r2SCAN+U+rVV10 run on tetragonal K2FeF4 (I4/mmm) finished: mean atomic volume = 15.7 Å^3/atom
HSE06 run on rhombohedral Li4NF (R-3m) finished: computed smallest direct band-gap energy Eg,dir = 1.94 eV, calculated density = 1.70 g/cm^3, energy relative to the most stable decomposition products = 92 meV atom⁻¹
r2SCAN run on alpha-lithium magnesium nitride (F-43m) finished: K0 = 108 GPa
PBE run on rhombohedral CaNi2Pt (R-3m) finished: maximum local magnetic moment = 0.39 μB, net magnetization = 0.14 T, unsigned degree of spin polarisation at EF = 19 %, energy change from FM to the most stable non-FM ordering = 0.0 meV per magnetic atom